First-principles data

When a Ga atom (bonded to 4 O; 3.65 Å from the defect) at an O vacancy (charge +2; the missing O was bonded to 3 Ga; nearest metals Ga at 2.1 Å, Ga at 2.6 Å, Ga at 2.7 Å, Ga at 3.1 Å and Ga at 3.4 Å) in amorphous In-Ga mixed oxide with a molar In-to-Ga ratio of 1:5 is calculated with HSE06 on r2SCAN geometries (remark: such values missed their lab check; a learned potential made the glass; includes a lasting rearrangement of the glass), the quadrupole interaction constant C_Q of the ⁷¹Ga nucleus is -12.7 MHz.

We ran HSE06 on r2SCAN+rVV10 geometries on ZrO2:Te (Pca2₁, Te on 3.12% of cation sites) (zero pressure, one Zr31TeO64 SQS) (remark: not checked against measurements) and found that its theoretical band-gap energy (counting any defect levels) is 4.46 eV.

We ran r2SCAN+rVV10 on the reaction O-H* + SiMe3(OMe) + NH3 → O-SiMe3* + MeOH + NH3 (first ligand exchange) on α-cristobalite SiO2(101) with 4.9 single silanols per nm² (1.63 nm² cell) (remark: the saddle covers only a later part of the step) and found that its lower bound on the TS imaginary frequency is 87 cm-1.

When a B vacancy (V_B) in cubic boron nitride (charge -1, spin 1, about Cs symmetry, nucleus: N with 4 B at 1.56 to 1.58 Å, 2.44 Å from the atom with the most spin, mean of 2 alike) is calculated with HSE06 hybrid DFT, the l = 1 component of the spin population in the atom's PAW sphere is 0.028 electrons.